Calculated properties

With ωB97M-V//ωB97X-D3(BJ), we obtain for the gas-phase dissociative electron attachment e⁻ + V(SMe)4 → V(SMe)3⁻ (rearranged) + SMe (remark: not checked against measurements; far from the other functionals) a thermodynamic threshold energy at 0 K of 0.32 eV.

With r2SCAN-D4//ωB97X-D3(BJ), we obtain for the gas-phase dissociative ionization e⁻ + Sc(NH2)(NEtMe)2 → Sc(NH2)(NEtMe) + NEtMe⁺ (rearranged) + 2 e⁻ (remark: not checked against measurements) a thermodynamic threshold energy at 0 K of 8.88 eV.

Calculations on the gas-phase dissociative ionization e⁻ + ScCp2(SiH3) → ScCp(SiH3) + Cp⁺ + 2 e⁻ with B2GP-PLYP-D3(BJ)//ωB97X-D3(BJ) (remark: not checked against measurements) yield a thermodynamic threshold energy at 0 K of 12.92 eV.

Calculations on the gas-phase dissociative ionization e⁻ + Se(tBu)2 → Se(tBu)⁺ + tBu + 2 e⁻ with PBE0-D3(BJ)//ωB97X-D3(BJ) (remark: not checked against measurements) yield a thermodynamic threshold energy at 0 K of 10.55 eV.

Calculations on the dissociative (e,2e) reaction of gas-phase HfCl3(NSi2H6) leading to neutral HfCl3 and structurally rearranged NSi2H6⁺ with CCSD(T)//ωB97X-D3(BJ) (remark: not checked against measurements) yield a thermodynamic threshold energy at 0 K of 10.84 eV.

With ωB97M-V//ωB97X-D3(BJ), we obtain for the gas-phase dissociative electron attachment e⁻ + AsCl2(hmds) → AsCl2⁻ + hmds (hmds: bis(trimethylsilyl)amido) (remark: not checked against measurements; a ground state's spin is unsure) a thermodynamic threshold energy at 0 K of 1.44 eV.

With ωB97M-V//ωB97X-D3(BJ), we obtain for the gas-phase dissociative ionization PtF(acac) + e⁻ → PtF + acac⁺ (rearranged) + 2 e⁻ (acac: acetylacetonato) (remark: not checked against measurements; far from the other functionals) a thermodynamic threshold energy at 0 K of 11.89 eV.

With CCSD(T)//ωB97X-D3(BJ), we obtain for the gas-phase dissociative electron attachment e⁻ + ZnCl2(NHMe2) → ZnCl(NHMe2) + Cl⁻ (remark: not checked against measurements) a thermodynamic threshold energy at 0 K of 1.21 eV.

Calculations on the gas-phase dissociative ionization e⁻ + SiCl2(NHtBu) → SiCl(NHtBu)⁺ + Cl + 2 e⁻ with CCSD(T)//ωB97X-D3(BJ) (remark: not checked against measurements) yield a thermodynamic threshold energy at 0 K of 11.12 eV.

Calculations on the gas-phase dissociative ionization e⁻ + SeH(OSiMe3) → SeH⁺ + OSiMe3 + 2 e⁻ with PBE0-D3(BJ)//ωB97X-D3(BJ) (remark: not checked against measurements) yield a thermodynamic threshold energy at 0 K of 12.37 eV.

Calculations on the gas-phase dissociative electron attachment e⁻ + LaCp2Br → LaCpBr⁻ + Cp with r2SCAN-D4//ωB97X-D3(BJ) (remark: not checked against measurements) yield a thermodynamic threshold energy at 0 K of 3.31 eV.

With B2GP-PLYP-D3(BJ)//ωB97X-D3(BJ), we obtain for the gas-phase ion-pair formation e⁻ + CrCpF → CrF⁺ + Cp⁻ + e⁻ (remark: not checked against measurements) a thermodynamic threshold energy at 0 K of 9.38 eV.

With CCSD(T)//ωB97X-D3(BJ), we obtain for the gas-phase dissociative ionization e⁻ + NbF4(NHMe) → NbF3(NHMe)⁺ + F + 2 e⁻ (remark: not checked against measurements) a thermodynamic threshold energy at 0 K of 12.55 eV.

Calculations on the gas-phase ion-pair formation e⁻ + AgCl(PMe3) → AgCl⁻ + PMe3⁺ + e⁻ with CCSD(T)//ωB97X-D3(BJ) (remark: not checked against measurements) yield a thermodynamic threshold energy at 0 K of 8.23 eV.

With CCSD(T)//ωB97X-D3(BJ), we obtain for the gas-phase ion-pair formation e⁻ + CoCl2(NCMe) → CoCl2⁻ + MeCN⁺ + e⁻ (NCMe: acetonitrile) (remark: not checked against measurements) a thermodynamic threshold energy at 0 K of 10.59 eV.

With PBE0-D3(BJ)//ωB97X-D3(BJ), we obtain for the gas-phase dissociative electron attachment e⁻ + AsH(OiPr)2 → AsH(OiPr)⁻ + OiPr (remark: not checked against measurements) a thermodynamic threshold energy at 0 K of 2.02 eV.

Calculations on the gas-phase dissociative electron attachment e⁻ + Si(allyl)Cl3 → Si(allyl)Cl2⁻ + Cl with PBE0-D3(BJ)//ωB97X-D3(BJ) (remark: not checked against measurements) yield a thermodynamic threshold energy at 0 K of 2.42 eV.

With B2GP-PLYP-D3(BJ)//ωB97X-D3(BJ), we obtain for the gas-phase dissociative electron attachment e⁻ + TiH(iPr)3 → Ti(iPr)3⁻ (rearranged) + H (remark: not checked against measurements) a thermodynamic threshold energy at 0 K of 2.53 eV.

With ωB97M-V//ωB97X-D3(BJ), we obtain for the electron-impact fragmentation of Cr(CO)5(PF3) gas into the anion Cr(CO)4(PF3)⁻ and the cation CO⁺ (remark: not checked against measurements) a thermodynamic threshold energy at 0 K of 13.76 eV.

Calculations on the gas-phase ion-pair formation e⁻ + V(SMe)4 → V(SMe)3⁺ (rearranged) + SMe⁻ + e⁻ with ωB97M-V//ωB97X-D3(BJ) (remark: not checked against measurements) yield a thermodynamic threshold energy at 0 K of 8.00 eV.

Calculations on the gas-phase dissociative ionization e⁻ + Ti(NH2)2(NMe2)2 → Ti(NH2)2(NMe2) + NMe2⁺ (rearranged) + 2 e⁻ with B2GP-PLYP-D3(BJ)//ωB97X-D3(BJ) (remark: not checked against measurements) yield a thermodynamic threshold energy at 0 K of 9.17 eV.

Calculations on the gas-phase dissociative ionization e⁻ + CoCp(CO)(CNMe) → CoCp(CO)⁺ + CNMe + 2 e⁻ (CNMe: methyl isocyanide) with r2SCAN-D4//ωB97X-D3(BJ) (remark: not checked against measurements; the double hybrid and the other functionals disagree; a ground state's spin is unsure) yield a thermodynamic threshold energy at 0 K of 9.46 eV.

With CCSD(T)//ωB97X-D3(BJ), we obtain for the gas-phase dissociative ionization e⁻ + BCl2(NHtBu) → BCl2 + NHtBu⁺ (rearranged) + 2 e⁻ (remark: not checked against measurements) a thermodynamic threshold energy at 0 K of 10.61 eV.

Calculations on the gas-phase dissociative ionization e⁻ + ZrCl3(SMe) → ZrCl3 + SMe⁺ (rearranged) + 2 e⁻ with CCSD(T)//ωB97X-D3(BJ) (remark: not checked against measurements) yield a thermodynamic threshold energy at 0 K of 11.48 eV.

With B2GP-PLYP-D3(BJ)//ωB97X-D3(BJ), we obtain for the gas-phase dissociative ionization of LaCl3(py) forming the LaCl3⁺ ion and neutral pyridine plus 2 e⁻ (py: pyridine) (remark: not checked against measurements) a thermodynamic threshold energy at 0 K of 11.63 eV.

With CCSD(T)//ωB97X-D3(BJ), we obtain for the gas-phase dissociative electron attachment e⁻ + AsCl2(OiPr) → AsCl2⁻ + OiPr (remark: not checked against measurements; a ground state's spin is unsure) a thermodynamic threshold energy at 0 K of 1.59 eV.

With CCSD(T)//ωB97X-D3(BJ), we obtain for the gas-phase dissociative electron attachment e⁻ + SnCl3(O2CH) → SnCl2(O2CH) + Cl⁻ (remark: not checked against measurements) a thermodynamic threshold energy at 0 K of 0.03 eV.

Calculations on the gas-phase dissociative electron attachment e⁻ + Sb(tBu)Cl2 → Sb(tBu)Cl + Cl⁻ with B2GP-PLYP-D3(BJ)//ωB97X-D3(BJ) (remark: not checked against measurements) yield a thermodynamic threshold energy at 0 K of -0.04 eV.

With ωB97M-V//ωB97X-D3(BJ), we obtain for the gas-phase dissociative electron attachment e⁻ + AsMe2(NiPr2) → AsMe2⁻ + NiPr2 (remark: not checked against measurements) a thermodynamic threshold energy at 0 K of 1.72 eV.

Calculations on the gas-phase ion-pair formation e⁻ + Hf(OMe)4(py) → Hf(OMe)3(py)⁺ + OCH3⁻ + e⁻ (py: pyridine) with B2GP-PLYP-D3(BJ)//ωB97X-D3(BJ) (remark: not checked against measurements) yield a thermodynamic threshold energy at 0 K of 7.35 eV.

Calculations on the dissociative (e,2e) reaction of gas-phase TaCl4(OSiH3) leading to neutral TaCl4 and structurally rearranged SiH3O⁺ with CCSD(T)//ωB97X-D3(BJ) (remark: not checked against measurements) yield a thermodynamic threshold energy at 0 K of 10.97 eV.

Calculations on the gas-phase dissociative ionization e⁻ + AsCl2(OiPr) → AsCl(OiPr)⁺ + Cl + 2 e⁻ with ωB97M-V//ωB97X-D3(BJ) (remark: not checked against measurements) yield a thermodynamic threshold energy at 0 K of 10.90 eV.